Simulation summary

r²SCAN+U+rVV10 run on F6Mn (P-1) finished: nearest-neighbour Mn–F distance = 1.72 angstrom
r2SCAN meta-GGA run on Al7Co2Mg3 (C2/c) finished: EFG Vzz (Co) = 1.62 ×10²¹ V/m², EFG asymmetry parameter η at the Co site = 0.23, Co quadrupolar coupling magnitude = 16.4 MHz, max. NQR freq. (Co) = 3.50 MHz
r2SCAN meta-GGA run on ThRuGa2 (P21/m) finished: computed band gap including spin-orbit coupling = 0.00 eV
r2SCAN meta-GGA run on GaHfSi (Cmcm) finished: average QTAIM charge of Hf = 1.39 e, average QTAIM charge of Ga = -0.39 e, average QTAIM charge of Si = -1.01 e
r2SCAN meta-GGA run on AlPd6Sc2 (R-3m) finished: absorption cross section per unit volume of a small sphere in water from 400 to 700 nm = 13 μm²/μm³, absorption cross section per unit volume of a small sphere in water from 700 to 1350 nm = 5.4 μm²/μm³
r2SCAN meta-GGA run on Pt2Rh5W (I4/mmm) finished: interband contribution to ε2 at 3 eV = 22, interband contribution to ε2 at 5 eV = 6.5
r²SCAN + spin-orbit coupling run on GeLiNaSe3 (Cmcm) finished: r2SCAN-calculated gap including spin-orbit effects = 0.37 eV
r2SCAN meta-GGA run on Li4GaAl3O8 (R-3m) finished: volume per atom = 8.2 Å³ per atom
r2SCAN meta-GGA run on Al2DyNi (Cmcm) finished: g(EF) = 0.39 per eV per atom
r2SCAN meta-GGA run on GaGeRu2 (Fm-3m), 99Ru Mössbauer effect finished: δ(Ru) relative to metallic Ru = -0.62 mm/s, quadrupole coupling eQV_zz at the Ru site = 0.00 mm/s
r2SCAN meta-GGA run on FeNi14Sb (P4/mmm) finished: volume per atom = 11.1 Å³ per atom
r²SCAN+U+rVV10 run on Tl2CuI2F2 (P-1) finished: EFG Vzz (Tl) = 4.89 ×10²¹ V/m², EFG asymmetry parameter η at the Tl site = 0.94, EFG Vzz (Cu) = -11.2 ×10²¹ V/m², EFG asymmetry parameter η at the Cu site = 0.67, Cu quadrupolar coupling magnitude = 59.5 MHz, max. NQR freq. (Cu) = 31.9 MHz